Task: estimate the r²SCAN result for the (011) surface of Pb2UO2(PO4)2 in P-1.
Answer: surface energy σ 0.40 J/m2

Q: What does Boltzmann equation in the hybrid HSE06 give for tetragonal AgIn3Sb2Te2 in P-4m2, #115 (temperature: 300) (remark: k-mesh untested)?
A: The average lattice thermal conductivity at room temperature from the Boltzmann transport equation (HSE06) is 3.44 W/m·K, the lattice thermal conductivity along the least conductive direction at room temperature (BTE, HSE06) is 2.35 W/m·K and the ratio of κL along the most conductive direction to that along the least conductive at room temperature (Boltzmann transport, HSE06) is 1.69.

Q: What does r²SCAN give for cubic Sr3Ta4O12 (strontium tantalum oxide) in Im-3m, #229?
A: The G is 109 GPa and the Young modulus is 274 GPa.

Q: What does r²SCAN give for triclinic Zr3SnO8 (zirconium tin oxide) in P1, #1?
A: The magnetic moment per atom is 0.00 μ_B/atom.

Task: estimate the r2SCAN+rVV10 result for the (010) surface of K2BaCdP2 in Pmc21.
Answer: surface energy σ 0.35 J/m2

Task: estimate the r²SCAN result for a (11-20) slab of trigonal MnFe2Co3 intermetallic in P-3m1, #164.
Answer: E_vac − EF 4.85 eV

Q: What does r²SCAN give for Mn3Al10 in P63/mmc?
A: The E_form is -0.21 eV atom⁻¹.

Q: What does r²SCAN give for tetragonal CuAlTe2 (copper aluminum telluride) in I-42d, #122?
A: The E_form is -0.43 eV atom⁻¹.